According to r²SCAN, Cu2Se3 (copper selenide) (#43) has a net magnetization of 0.00 Bohr magnetons per atom.

At the HSE06+D3 level, BiGaSe3 (bismuth gallium selenide) (#40) shows a net magnetization of 0.00 Bohr magnetons per atom.

At the HSE level, ZnMnSn2O6 (zinc manganese tin oxide) (#146) shows a net magnetization of 0.00 Bohr magnetons per atom.

According to r2SCAN+rVV10, Sc5Ge2Se2 (#64) has a net magnetization of 0.26 Bohr magnetons per atom.